First-principles data

| crystal | symmetry | case | method | remark | result | observed |
|---|---|---|---|---|---|---|
| CaHOAt | C2/m | - | TM | - | hole effective mass (harmonic mean over directions) 0.737 m_0 | - |
| monoclinic MgB$_2$F$_8$ | C2/m, monoclinic | - | LDA | doubtful | hole effective mass (harmonic mean over directions) 8.611 m_0 | - |
| InSb2S4F | C2/m | - | LDA | - | hole effective mass (harmonic mean over directions) 0.909 m_0 | - |
| Ca4O3F2 | C2/m | - | LDA | doubtful | hole effective mass (harmonic mean over directions) 1.510 m_0 | - |
| CsRb3Pd2Se4 | Cm | - | PBEsol | - | hole effective mass (harmonic mean over directions) 1.233 m_0; Hill-averaged shear modulus G$_H$ 13.16 GPa; Young's modulus E in the Hill approximation 34.32 GPa; max. Γ phonon freq. (computed cell) 235.1 cm⁻¹; enthalpy of mixing ΔH$_{mix}$ from the Immm end members Rb$_2$PdSe$_2$ and Cs$_2$PdSe$_2$ 3.605 meV/atom; Poisson's ratio (Voigt–Reuss–Hill average) 0.304 | - |
| monoclinic Ga$_5$AlSi$_6$P$_6$ | Cm, monoclinic | - | r²SCAN | - | hole effective mass (harmonic mean over directions) 0.283 m_0; enthalpy of mixing ΔH$_{mix}$ from the R3m end members AlSiP and GaSiP -2.656 meV/atom | - |
| Cs2GeBr6 | Fm-3m | - | PBEsol | doubtful | hole effective mass (harmonic mean over directions) 1.169 m_0 | - |
| cubic Na$_6$TeSeH$_2$ | Fm$\bar{3}$m, cubic | - | OFR2 | - | hole effective mass (harmonic mean over directions) 0.982 m_0; enthalpy of mixing ΔH$_{mix}$ from the Pm$\bar{3}$m end members Na$_3$TeH and Na$_3$SeH 8.090 meV/atom | - |
| cubic KRbCl$_2$ | Fm$\bar{3}$m, cubic | - | PBEsol | - | hole effective mass (harmonic mean over directions) 1.329 m_0; Hill-averaged shear modulus G$_H$ 11.27 GPa; Young's modulus E in the Hill approximation 28.83 GPa; C11 48.96 GPa; C12 8.18 GPa | K0.5Rb0.5Cl (alloy, rock salt, Fm-3m): shear modulus = 8.34 GPa (300 K, Hill average from single-crystal constants, resonance) |
| tetragonal barium chromate | I4$_1$/amd, tetragonal | - | r²SCAN | doubtful | hole effective mass (harmonic mean over directions) 5.742 m_0 | - |
| trigonal ZnSnSSe | P3m1, trigonal | atomically thin sheet, 2L | rVV10 | - | hole effective mass (harmonic mean over directions) 1.838 m_0 | - |
| monoclinic Ca$_4$GeTe$_2$S$_3$ | C2, monoclinic | - | PBEsol | - | hole effective mass (harmonic mean over directions) 0.578 m_0; optical transition energy (median) 4.402 eV; enthalpy of mixing ΔH$_{mix}$ from the I4 end members Ca$_4$GeS$_5$ and Ca$_4$GeTe$_5$ 64.39 meV/atom | - |
| orthorhombic InAl$_3$O$_4$ | Amm2, orthorhombic | - | rSCAN | - | hole effective mass (harmonic mean over directions) 0.977 m_0 | - |
| monoclinic MgSbSe$_2$Br | C2/m, monoclinic | - | TASK | - | hole effective mass (harmonic mean over directions) 1.716 m_0 | - |
| triclinic TlHg$_2$CsTeSe$_3$ | P1, triclinic | - | r²SCAN | doubtful | hole effective mass (harmonic mean over directions) 1.345 m_0 | - |
| tetragonal Y$_2$O$_2$BrI | P4mm, tetragonal | atomically thin sheet, 1-layer-thick film | MS0 | - | hole effective mass (harmonic mean over directions) 0.500 m_0 | - |
| monoclinic Zn$_3$Sb$_2$O$_6$ | P2$_1$/c, monoclinic | - | PBEsol | doubtful | hole effective mass (harmonic mean over directions) 3.071 m_0 | - |
| Ca2MgTe2S | Immm | - | r²SCAN | - | hole effective mass (harmonic mean over directions) 0.646 m_0; optical transition energy (median) 5.540 eV | - |
| tetragonal HgCd$_2$ZnTe$_4$ | P$\bar{4}$2m, tetragonal | - | PBEsol | - | hole effective mass (harmonic mean over directions) 0.093 m_0; enthalpy of mixing ΔH$_{mix}$ from the P$\bar{4}$3m end members ZnHg$_3$Te$_4$ and ZnCd$_3$Te$_4$ 1.411 meV/atom | - |
| MgGaAlS3Te | P1 | - | mBJ | - | hole effective mass (harmonic mean over directions) 1.637 m_0 | - |
| monoclinic K$_2$O$_6$ICl | Pm, monoclinic | - | PBEsol | doubtful | hole effective mass (harmonic mean over directions) 1.509 m_0 | - |
| monoclinic Sn$_2$SiSe$_4$ | Cm, monoclinic | - | mBJ | - | hole effective mass (harmonic mean over directions) 0.271 m_0 | - |
| Cd3HgMg2O6 | P1 | - | MS0 | - | hole effective mass (harmonic mean over directions) 0.634 m_0 | - |
| monoclinic PdMnO$_4$ | C2/m, monoclinic | atomically thin sheet, 1-layer-thick film | HSE06 | not the ground state | hole effective mass (harmonic mean over directions) 4.412 m_0; largest local magnetic moment (spin contribution) 2.838 μB | - |
| monoclinic Mg$_6$STe$_5$ | C2/m, monoclinic | - | N12 | doubtful | hole effective mass (harmonic mean over directions) 0.494 m_0 | - |
| tetragonal W$_2$SrBaO$_8$ | I$\bar{4}$m2, tetragonal | - | r²SCAN | doubtful | hole effective mass (harmonic mean over directions) 2.553 m_0 | - |
| monoclinic Ge$_3$C$_5$ | Cm, monoclinic | - | r²SCAN | - | hole effective mass (harmonic mean over directions) 0.427 m_0 | - |
| tetragonal AlNi$_2$Hf$_2$As | I$\bar{4}$2d, tetragonal | - | PBEsol | - | hole effective mass (harmonic mean over directions) 0.506 m_0; Hill-averaged shear modulus G$_H$ 82.31 GPa; Young's modulus E in the Hill approximation 208.1 GPa; C11 260.7 GPa; C12 91.05 GPa; C13 92.31 GPa | - |
| rhombohedral Ag$_2$TeCl$_6$ | R$\bar{3}$, rhombohedral | atomically thin sheet, 1-layer-thick film | PBEsol+D3(BJ) | - | hole effective mass (harmonic mean over directions) 2.913 m_0 | - |
| rhombohedral AgKF$_6$ | R$\bar{3}$m, rhombohedral | - | LDA | doubtful | hole effective mass (harmonic mean over directions) 3.129 m_0 | - |
| Zn2GaPN4 | I-4 | - | LDA | - | hole effective mass (harmonic mean over directions) 0.977 m_0 | - |
| monoclinic IrCuS$_2$ | P2$_1$/m, monoclinic | - | PBEsol | doubtful | hole effective mass (harmonic mean over directions) 0.782 m_0 | - |